hexagonal Ca2In (P-62m), keeping the Sr2In lattice
functional: r2SCAN
average distance from each atom to its closest neighbor: 3.537 Å
average distance from the Ca site to its first coordination shell: 3.880 Å